Formula  Functional  Remark  Result
surface step RuF2* + H* → RuF* + HF* on the (0001) face of ruthenium  harmonic transition-state theory on optB88-vdW//rev-vdW-DF2  the same calculation in rev-vdW-DF2 missed its lab check on barriers; a lower path, on which other bonds change too, may exist  lg(k_f/s⁻¹) at 200 °C, site-normalised, unit coverages 2.3; lg(k_f/s⁻¹) at 300 °C, site-normalised, unit coverages 4.4; lg(k_f/s⁻¹) at 400 °C, site-normalised, unit coverages 5.8
the reaction BHOH* → BH* + OH* on Mo(110)  harmonic transition-state theory on r2SCAN+rVV10//rev-vdW-DF2  the same calculation in rev-vdW-DF2 missed its lab check on barriers  log₁₀ of the forward rate constant k_f (s⁻¹) at 200 °C 2.3; log₁₀ of the forward rate constant k_f (s⁻¹) at 300 °C 4.1; log₁₀ of the forward rate constant k_f (s⁻¹) at 400 °C 5.4; log10 of the site-normalized backward rate constant in s⁻¹ at unit coverages, 300 °C 2.2